Simulation summary

compound, symmetry, theory, static dielectric constant, measured
orthorhombic AlSmO3, "Pnma, #62", HSE06, 19, static permittivity = 19
triclinic Mo8GdCa7Sr8Ba8O47N, "P1, #1", "r²SCAN, with HSE06's ε∞", 27, -
Sr3Ga3TaSi2O14, P321, HSE06, 13, "static permittivity = 17.9 (Ca3Ga2Ge4O14 type, single crystal, along c)"
LuAlO3, Pnma, HSE06, 16, "LuAlO3 (orthorhombic, Pnma): static permittivity = 12 (film, accumulation capacitance)"
trigonal NiZnMgO3, "P3m1, #156", HSE06, 14, -
monoclinic TaHfLuO6, "Pc, #7", HSE06, 19, -
monoclinic SnSrSiO5, "C2/c, #15", HSE06, 12, -
monoclinic IrSrBa2O6, "C2/m, #12", "r²SCAN, with HSE06's ε∞", 20, -
orthorhombic Sc2GeO5, "Cmcm, #63", r2SCAN, 14, -
rhombohedral HfMnO3, "R3c, #161", "r²SCAN+U, with HSE06's ε∞", 21, -